Mn3Pt2Fe3 [R-3m] by DFT-PBEsol (remark: not the ground state) → magnetic moment 1.97 Bohr magnetons per atom
C$_{10}$H$_{10}$Cl$_2$HgN$_6$O$_2$ [P$\bar{1}$], at 6 GPa by rVV10 → harmonic mean of the directional hole effective masses 1.498 m_e
MoW$_2$ZrSe$_3$S$_5$ [Pm], -0.5% uniaxial strain along [100] by GFN1-xTB (tight binding) (remark: doubtful: it relaxed to a cell whose proportions differ from the given one's by over 8%) → volume 18.9 Å^3/atom
C7H7Cl2CuN7 [P-1], at 1.5 GPa by rVV10 (remark: doubtful: the cell isn't fully relaxed) → minimum optical phonon frequency ω$_{min}$ at the Γ point (imaginary modes negative) 24.59 1/cm
NiCr$_5$Te$_8$ [P2/m] by MS-PBEl → magnetic moment 1.10 Bohr magnetons per atom
CaCo3SiGe3O12 [R-3] by PET-OMat-S (machine-learned potential) → VRH shear modulus G 111.8 GPa, modulus of elasticity (Hill average) 281.4 GPa, elastic constant C$_{11}$ 345.6 GPa, elastic constant C$_{12}$ 122.3 GPa, elastic constant C$_{13}$ 113.3 GPa, elastic constant C$_{33}$ 359.7 GPa
NbMoRuCo [F-43m], +2.4% uniaxial strain along [111], other dimensions held by AM05 → density of electronic states g(E) within roughly 0.2 eV on either side of the Fermi level 1.629 states/eV per atom, average electron speed at the Fermi level 1.772 10⁵ m/s, electron spin polarization in an energy window around E$_F$ -28.24 %, largest on-site spin moment 0.637 Bohr magnetons
ScKTe$_4$ [P4/nbm] by DFT-PBEsol → formation enthalpy -0.83 eV atom⁻¹
In3Sc2P5 [R-3m] by MACE-MPA-0 (machine-learned potential) → volume 20.3 Å^3/atom
Au$_7$Co$_3$ [C2/m] by DFT-PBEsol → volume 15.3 Å^3/atom
ZrAl$_2$BaO$_6$ [P4/mmm] by DFT-PBEsol → volume 10.4 Å^3/atom
Cd<sub>6</sub>SSe<sub>4</sub>Te [#12] by DFT-PBEsol → volume 22.7 Å^3/atom